UPSe [P4/nmm] by r2SCAN meta-GGA -> ΔEf -1.31 eV atom⁻¹
TiHfN2O [I4mm] by SevenNet-0+D3(BJ) (machine-learned potential) -> ΔEf -2.07 eV atom⁻¹